| formula | symmetry | system | theory | result |
|---|---|---|---|---|
| Pt7Zn12 | Pbam, #55 | (100) face, outermost layer a half layer of Zn, subsurface Zn, Zn, 3 Zn, 2 Pt, 3 Pt, 2 Pt, 3 Zn, Zn, Zn and 2 Zn | r2SCAN | work function 4.34 eV |
| Ta2Ru | I4/mmm, #139 | (101) face, outermost layer Ta, subsurface Ru | r2SCAN | surface energy 2.92 J/m² |
| V0.5Nb0.5Pt2 | Immm | random alloy | r2SCAN | formation energy -0.69 eV per atom |
| Sr2Si2Se5 | P2_1/c, #14 | bromine replacing selenium (Br(Se)), site multiplicity 4, Wyckoff letter e, coordinates 0.33 0.51 0.29 | r2SCAN+rVV10 with HSE06 band edges | unpaired electrons (charge +1) 0.00; unpaired electrons (charge 0) 1; unpaired electrons (charge -1) 0.00 |